With DD-r2SCAN, we obtain for As on O's site in monoclinic HfO2 (space group P21/c) (on the O site with 3 Hf neighbours at a mean 2.08 Å, net spin 0 μB at charge +7 and 1 μB at charge +6) (remark: it has rearranged away from the named sites; one charge is never the lowest (negative U); an unsure charge correction) a mass-weighted displacement ΔQ between the charge states (+7/+6) of 6.52 amu^½ Å and a largest displacement of an atom between the charge states (+7/+6) of 0.61 Å.

Calculations on the etch step (*O)2Si(OH)2 + HF(g) → (*O)SiF(OH)2 + *OH (HF breaking the Si-O back bond; once the site has reacted with 1 H2O) on a-SiO2 (4.1 OH/nm²) (at the Si atom initially coordinated to four O atoms at 1.61, 1.63, 1.63 and 1.63 Å, breaking the 1.63 Å bond, 1.45 nm² supercell) with r2SCAN+rVV10 (remark: one patch of a glass that a learned potential made; one site of one small amorphous model; the surface is metastable, as it has a lower form; charges from the smooth valence density) yield a total Bader charge of the atoms that came from the gas (with the products adsorbed) of -0.17 e.

With HSE06 on r2SCAN geometries, we obtain for an H atom (neighbours Ga at 1.56 Å (which has 3 O); nearest O at 2.71 and 2.83 Å) at interstitial H (charge -1; as H on metal; nearest metals Ga at 1.6 Å, Ga at 3.3 Å, Zn at 3.5 Å, Zn at 3.5 Å and Ga at 3.6 Å) in amorphous InGaZnO4 of low density (4.75 g/cm³) (remark: such values missed their lab check, which had only other elements; a learned potential made the glass; usually not the lowest form at this charge; includes a lasting rearrangement of the glass) a quadrupole coupling C_Q of ²H of 0.076 MHz and a field-gradient asymmetry η of 0.03.

Calculations on the point defect C_Ge in tetragonal ordered Ge0.25Si0.75 (space group P-4m2) (alloy with ordered site occupancies, growth conditions best suited to forming the defect, μ_C − μ_C(elemental) = -0.59 eV, μ_Ge − μ_Ge(elemental) = 0 eV) with r2SCAN with HSE06 band edges (remark: not checked against measurements) yield a formation energy with Fermi level at valence band top (charge 0) of 2.12 eV and a formation energy with Fermi level in mid gap of 2.12 eV.

Calculations on the gas-phase dissociative ionization e⁻ + Al(NMe2) → Al + NMe2⁺ + 2 e⁻ with ωB97M-V//ωB97X-D3(BJ) (remark: not checked against measurements; a ground state's spin is unsure; the ion is taken intact, though it has a lower isomer) yield a thermochemical threshold energy at 0 K of 12.62 eV.

Calculations on an isolated neutral Cr–Kr atom pair (lowest state found, E(AB) − E(A) − E(B)) with scalar-relativistic Hartree-Fock (remark: not checked against measurements) yield an interaction energy (0.6 Å apart) of 831.6 eV, an interaction energy (0.7 Å apart) of 507.1 eV, an interaction energy (0.8 Å apart) of 315.7 eV, an interaction energy (0.9 Å apart) of 199.6 eV, an interaction energy (1 Å apart) of 129.8 eV and an interaction energy (1.1 Å apart) of 86.58 eV.

Calculations on the Cl_O substitutional defect in the TiN(001)/m-ZrO2(010)/TiN(001) heterostructure (2.3 Å from the outermost electrode layer at interface 1, site with 1 Ti + 2 Zr nearest neighbours, areal density 9.2×10¹³ cm⁻²) with r²SCAN (remark: one site in one model; includes another atom's leaving its site) yield a number of Bader electrons that the electrode gains from the defect of 0.39, a length of the Cl atom's shortest bond, to Zr of 2.53 Å and a Bader charge of the Cl atom of -0.73 e.

Calculations on a vacuum-separated ZrO2 (100) slab containing 4 cation planes and constructed from the non-centrosymmetric orthorhombic structure (space group Pca2_1) (polar axis ∥ c, uncapped, with in-plane lattice relaxation, areas quoted as cut) with r2SCAN+rVV10 (remark: not checked against measurements) yield a mean bond length in cation layer 1 (counted from the face with the higher vacuum level) of 2.069 Å, a mean bond length in cation layer 2 (counted from the face with the higher vacuum level) of 2.139 Å, a mean bond length in cation layer 3 (counted from the face with the higher vacuum level) of 2.130 Å and a mean bond length in cation layer 4 (counted from the face with the higher vacuum level) of 2.063 Å.

Calculations on interstitial Ru diffusion in 4H-SiC (space group P63mc) (path: the lowest for long-range travel within one plane, charge 0) with HSE (remark: a rival form or path lies close; not checked against measurements) yield a lowest principal value of the saddle's elastic dipole less the ground state's orientation average (positive if it expands the crystal) of -9.7 eV, a middle principal value of the saddle's elastic dipole less the ground state's orientation average (positive if it expands the crystal) of 1.9 eV and a highest principal value of the saddle's elastic dipole less the ground state's orientation average (positive if it expands the crystal) of 26.3 eV.

Calculations on Nb overlayer of adatoms on Si-terminated NbSi2(10-12) (in-plane cell area 1.53 nm²) with rev-vdW-DF2 (remark: the surface itself rearranges; lies above a mixture of thinner and denser layers in rev-vdW-DF2; may be far too high, as forms that rebuild the surface were set aside) yield a work function (3.9 per nm²) of 3.92 eV, a mean Bader charge per adsorbate (3.9 per nm²) of 0.60 e, a work function (9.1 per nm²) of 3.96 eV, a mean Bader charge per adsorbate (9.1 per nm²) of 0.39 e, a work function (10.4 per nm²) of 3.99 eV and a mean Bader charge per adsorbate (10.4 per nm²) of 0.34 e.

With harmonic transition-state theory on rev-vdW-DF2, we obtain for the loss of bromine from Al(N(CH3)2)3Br* to form Al(N(CH3)2)3* and Br* on aluminum-terminated Al3Ti(110) (remark: this method missed its lab check on barriers) a log10 of the forward rate constant in s⁻¹ (200 °C) of 5.8, a log10 of the forward rate constant in s⁻¹ (300 °C) of 7.2, a log10 of the forward rate constant in s⁻¹ (400 °C) of 8.2 and a log10 of the backward rate constant in s⁻¹ (300 °C, per site at unit coverages) of 3.2.

With r2SCAN+rVV10, we obtain for a 5-layer stack of BN in Ab Bc Ab Bc Ab stacking (sites lettered from the bottom, anions in capitals) (remark: not checked against measurements) a conduction band minimum relative to the vacuum above (at M) of -1.174 eV, a share of the conduction band minimum on layer 1 from the bottom of 4 %, a share of the conduction band minimum on layer 2 from the bottom of 31 %, a share of the conduction band minimum on layer 3 from the bottom of 30 %, a share of the conduction band minimum on layer 4 from the bottom of 31 % and a share of the conduction band minimum on layer 5 from the bottom of 4 %.

Calculations on a vacancy of O in cubic Y2O3 (space group Ia-3) (charge -1, spin 1/2, about C1 symmetry, nucleus: O with 4 Y at 2.21 to 2.29 Å, 4.54 Å from the atom with the most spin) with r2SCAN on HSE06 geometries yield a net spin on the atom (in its Voronoi cell) of 0.048 electrons.

With rev-vdW-DF2 with HSE06 band edges, we obtain for Ti on Sb's site in rhombohedral Sb2Te3 (space group R-3m) (with the pure elements as reservoirs) (remark: an unsure finite-size correction; not checked against measurements) a formation energy with Fermi level in mid gap of -1.16 eV and a most stable charge with Fermi level in mid gap of 1 e.

Calculations on an isolated neutral Cr–La atom pair (lowest state found, E(AB) − E(A) − E(B)) with scalar-relativistic ωB97M-V (remark: not checked against measurements) yield an interaction energy (2.2 Å apart) of -0.718 eV.

With RPBE//rev-vdW-DF2, we obtain for *CH3NH → *CH2NH + *H over W(110) an activation barrier from the adsorbed reactant of 0.75 eV.